DFT results

AsSe<sub>2</sub> (space group C2, no. 5), two-dimensional crystal, 2-layer-thick film / HSE06+D3 / mean distance to the nearest neighbour: 2.363 Å / height between the outermost atoms: 8.301 Å / mean spacing of the layers: 5.322 Å
Pd<sub>4</sub>Pt (space group I4/m, no. 87), (110) face, film thickness 8.7 Å / r²SCAN / density of states within about 0.2 eV of the Fermi level: 1.732 states/eV per atom